Simulation summary

At the CCSD(T)//ωB97X-D3(BJ) level, the gas-phase dissociative ionization e⁻ + Si(OtBu) → Si + OtBu⁺ (rearranged) + 2 e⁻ (remark: not checked against measurements) shows a thermochemical reaction threshold ΔE(0 K) of 10.55 eV. According to HSE06 on r2SCAN+rVV10 geometries, Lu-doped m-HfO<sub>2</sub> (P21/c), 6.25 cat% Lu, with 1.56% compensating O vacancies (on a (001) polar-phase template at 0% epitaxial strain, in its own energetically favored orientation, one Hf<sub>30</sub>Lu<sub>2</sub>O<sub>63</sub> quasirandom configuration) (remark: not checked against measurements) has a calculated bandgap energy (counting any defect levels) of 5.21 eV. At the r2SCAN on r2SCAN+rVV10 geometries level, a Si atom (in SiH2; bonded to 2 H, and to 2 Ni of the surface; one of 2 alike) of reacted Si2H6 (split into H4Si2 (on Ni) and 2 × H (on Si)) on clean (010)-oriented NiSi surface (Pnma convention, b shorter than a and c) (surface coverage 0.89 nm⁻²) (remark: the thin slab distorts; the surface is metastable, as it has a lower form; other products may be lower) shows an atoms-in-molecules (AIM) charge on Si in the ground state of 1.50 e, a final-state Bader charge of Si, including the core-hole charge of 0.51 e and an increase in the adsorbate's Bader electron population with the core hole (an overestimate of the charge transfer) of 1.21. At the LC-ωPBE-D3(BJ)/SMD//B3LYP-D4 level, the Ge–H bond-breaking reaction between the HF<sub>2</sub>⁻ anion and the Ge model cluster Ge(GeH<sub>3</sub>)<sub>2</sub>(OH)-H with water as solvent (extra explicit waters: 3, etchant: 1 M, mechanism: associative) (remark: this method missed its lab check; the change with temperature is unreliable; ωB97M-V's barriers for Ge and SiGe are far above those from measured etch rates) shows a log₁₀(k<sub>TST</sub>/s⁻¹) per bond (80 °C, [etchant] = 1 M) of -7.3. According to transition-state theory on optB88-vdW//r2SCAN+rVV10, the reaction O-H* + HfCl4 → O-HfCl3* + HCl at a full inhibitor layer of aniline (bound by aniline → C6H6N* + H*; 1.4 per nm²) on dried amorphous SiO2, with strained, exposed Si and 1.4 free OH per nm² (1.45 nm² cell, gas at 10 Pa) (remark: not checked against measurements; one patch of a glass that a learned potential made; the slab has a lower form; with estimated vibrations) has an Arrhenius E<sub>a</sub> of the reaction from the adsorbed state at 250 °C of 0.56 eV, a log10 of the first-order rate constant for reaction of the adsorbed species, in s⁻¹, at 250 °C of 7.7, a log10 of the reverse rate constant in s⁻¹ at 250 °C of 8.1, a k<sub>B</sub> T² d ln k<sub>des</sub>/dT for the gaseous product at 250 °C of 0.44 eV, a log10 of the desorption rate constant of the gaseous product in s⁻¹ at 250 °C of 11.1 and a log10 of the reactive sticking probability at 250 °C of 0.0. According to transition-state theory on optB88-vdW//r2SCAN+rVV10, bis(cyclopentadienyl)dimethylhafnium adsorbed on TiN (100), bare (A = 1.16 nm² per cell) (remark: not checked against measurements) has an Arrhenius activation energy of molecular desorption at 250 °C of 0.89 eV, a log10 of the molecular desorption rate constant in s⁻¹ at 150 °C of 7.5, a log10 of the molecular desorption rate constant in s⁻¹ at 250 °C of 9.6, a log10 of the molecular desorption rate constant in s⁻¹ at 350 °C of 10.9 and a log10 of the molecular desorption rate constant in s⁻¹ at 450 °C of 11.9. At the transition-state theory on rev-vdW-DF2//r2SCAN+rVV10 (no better than guessing on published processes) level, the initial uptake of RuO4 with no inhibitor on bare Ru(0001) versus α-cristobalite SiO2(101) with 4.9 NH2 per nm² (precursor at 10 Pa) (remark: this method missed its lab check on sticking probabilities; first steps on ideal surfaces, not a film's selectivity; the limits are for a further step that takes 1 s or no time; the slab has a lower form; this approach missed its lab check on selectivity; uptake on Ru(0001) may be too high) shows a lower limit of log10 of the uptake rate on Ru(0001) over that on aminated cristobalite (150 °C) of 15.1, a lower limit of log10 of the uptake rate on Ru(0001) over that on aminated cristobalite (250 °C) of 12.9, a lower limit of log10 of the uptake rate on Ru(0001) over that on aminated cristobalite (350 °C) of 11.3, a upper limit of log10 of the uptake rate on Ru(0001) over that on aminated cristobalite (150 °C) of 23.2, a upper limit of log10 of the uptake rate on Ru(0001) over that on aminated cristobalite (250 °C) of 22.1 and a upper limit of log10 of the uptake rate on Ru(0001) over that on aminated cristobalite (350 °C) of 21.2. According to r2SCAN+rVV10, silicon-doped HfO<sub>2</sub> in the polar Pca2_1 phase, Si on 6.25% of cation sites (film orientation (001), biaxial strain 0%, alloy model: one Hf<sub>30</sub>Si<sub>2</sub>O<sub>64</sub> SQS, domain state: single, tensor axes: 1 = long axis, 3 = P direction from the fluorite reference) (remark: not checked against measurements) has a piezoelectric tensor component e<sub>33</sub> of -1.92 C/m2, a piezoelectric tensor component e<sub>31</sub> of -2.48 C/m2, a piezoelectric tensor component e<sub>32</sub> of -1.60 C/m2, a piezoelectric tensor component e<sub>15</sub> of -0.58 C/m2 and a piezoelectric tensor component e<sub>24</sub> of 0.73 C/m2. At the PBE0-D3(BJ) level, gaseous Se(vinyl)2 shows a Se-C bond length (central atom to ligand) of 1.889 Å, an intrinsic atomic orbital (IAO) charge of the central Se atom of 0.27 e and a q<sub>Bader</sub>(Se), central atom of 0.33 e. At the r2SCAN+rVV10//rev-vdW-DF2 level, the surface reaction N<sub>2</sub>H<sub>4</sub>(ads) + O(ads) → NH<sub>2</sub>NH(ads) + OH(ads) on Ru(0001) bearing 5.9 preadsorbed O per nm² (in-plane cell area 1.02 nm²) (remark: not checked against measurements) shows a ΔE<sub>rxn</sub> (species adsorbed separately) of -0.25 eV. According to PBE0-D3(BJ)//ωB97X-D3(BJ), gaseous Ti(NH2)2 (name: diamidotitanium) (remark: the singlet is spin-contaminated, so the true gap is probably about twice this) has an electronic energy of the singlet state with respect to the triplet state of 0.39 eV. According to B2GP-PLYP-D3(BJ)//ωB97X-D3(BJ), the gas-phase dissociation Hf(OMe)4(PH3) → Hf(OMe)4 + PH3 (remark: not checked against measurements) has a BDE at 0 K of 0.17 eV. According to r2SCAN+rVV10, a Si dangling bond (backed by two Si and one Ge, a centre of the Pb family) near the interface of SiO<sub>2</sub> on pseudomorphic Si<sub>0.75</sub>Ge<sub>0.25</sub>(001) with the in-plane lattice constant of Si (0.9 Å into the Si0.75Ge0.25 from interface 1, total charge 0, reaction: Si• + HF → Si-F + H) (remark: one path at one site in one model; the released atom ends up bonded, not free; not checked against measurements) has a forward energy barrier of 1.44 eV. At the ωB97M-V//ωB97X-D3(BJ) level, the gas-phase dissociation AsH2(OSiMe3)⁻ → AsH2 + OSiMe3⁻ (remark: not checked against measurements) shows a ΔE<sub>diss</sub>(0 K) of 0.52 eV. At the RPBE + dilute-defect thermodynamics level, interstitial Al in Al2Lu (Fd-3m) (remark: not checked against measurements; a host atom left its site as it relaxed) shows a low-T effective defect formation energy, E<sub>f</sub>^eff, for the on-stoichiometry crystal of 3.67 eV. According to optB88-vdW//r2SCAN+rVV10, the reaction Ru(tmm)(CO)3 → Ru(tmm)(CO)2* + CO (Ru(tmm)(CO)3 = tricarbonyl(trimethylenemethane)ruthenium) at a full inhibitor layer of acetic acid (bound by AcOH + OH* → C2H3O2* + H2O; 5.4 per nm²), less one molecule per cell, on amorphous Al<sub>2</sub>O<sub>3</sub> film surface with an areal OH density of 7.2/nm² (A = 1.11 nm² per cell) (remark: not checked against measurements; from a constrained structure, not a true saddle; one patch of a glass that a learned potential made; the reference layer relaxed to a lower form; the slab has a lower form) has a transition-state energy referenced to the reactants at infinite separation of 2.48 eV, an activation energy E<sub>a</sub> referenced to the adsorbed state of 3.26 eV and an E<sub>TS</sub>(inhibited) − E<sub>TS</sub>(uninhibited), each at its best site of 1.91 eV. According to LAK, hexagonal ReB2 (P63/mmc) (remark: not checked against measurements) has a ballistic conductance per unit area across the (0001) plane of 0.900 ×10¹⁵ S/m², a ballistic conductance per unit area across the (10-10) plane of 0.460 ×10¹⁵ S/m², a ballistic conductance per unit area across the (11-20) plane of 0.452 ×10¹⁵ S/m², a ballistic conductance per unit area across the (10-11) plane of 0.577 ×10¹⁵ S/m² and an average Sharvin conductance per unit area over all plane orientations of 0.679 ×10¹⁵ S/m². At the ωB97M-V/SMD//B3LYP-D4 with no outer waters and a literature proton hydration energy level, the aqueous equilibrium [In(HO2)(H2O)5]²⁺ ⇌ [In(HO2)(OH)(H2O)4]⁺ + H⁺ (ligand, in any protonation state: peroxide) (remark: this method missed its lab check; the method's mean absolute error on like measurements is 4.1 log units) shows a pKa (25 °C) of -0.6 and a standard Gibbs free energy change for the reaction at 25 °C of -3.3 kJ mol⁻¹. At the HISS + transition-state theory with a kT/h prefactor level, an O vacancy near the interface of SiO2 on relaxed Si0.25Ge0.75(001) (0.1 Å into the Si0.25Ge0.75 from interface 1, total charge 0, reaction: Si-Si + H2 → Si-H + H-Si) (remark: one path at one site in one model; not checked against measurements) shows a log10 of the reverse-reaction rate per second with zero-point vibrational energy correction, 125 °C of -10.6 and a log10 of the reverse-reaction rate per second with zero-point vibrational energy correction, 400 °C of -0.8. At the r2SCAN+rVV10 on r2SCAN geometries level, Cu_i in amorphous MgAl<sub>2</sub>O<sub>4</sub> (total charge -1, E<sub>F</sub> halfway between the band edges, sample mean over cells with the metal at each cell's lowest-energy site) (remark: not checked against measurements; a learned potential made the glass) shows a solution energy relative to bulk Cu of 3.98 eV and a solution energy relative to an isolated Cu atom of -0.16 eV. At the r2SCAN+rVV10 level, wurtzite-structure GaN with 8.33% of its cation sites occupied by La ((0001) film, 0% biaxial strain, Ga<sub>44</sub>La<sub>4</sub>N<sub>48</sub> SQS cell, homogeneous polarization switching via the h-BN-like structure) shows an anion switching displacement relative to the cations (mean) of 1.273 Å and an anion effective charge Z<sub>eff</sub> averaged over its displacement of -2.97 e. According to PBEsol, the Mo monomer on Cu(111) with a quarter of the first-layer atoms replaced by W (remark: the adatom is metastable, as it's lower once it enters or rearranges the surface; functionals disagree on its spin; the added element's arrangement is assumed) has an exchange-reaction energy with a surface atom of 0.259 eV. At the r2SCAN+rVV10//rev-vdW-DF2 level, C<sub>2</sub>H<sub>6</sub> adsorption on Ru/Si-terminated CsCl-type RuSi(110) (remark: the same calculation in rev-vdW-DF2 missed its lab check) shows an E<sub>ads</sub> (negative if bound) of -0.30 eV and a formation energy relative to CH<sub>4</sub>(g) and H<sub>2</sub>(g) of 0.50 eV. At the r2SCAN-D4//ωB97X-D3(BJ) level, the gas-phase dissociative ionization e⁻ + GeMe(OH) → Ge(OH)⁺ + CH3 + 2 e⁻ (remark: not checked against measurements) shows a thermochemical reaction threshold ΔE(0 K) of 9.57 eV.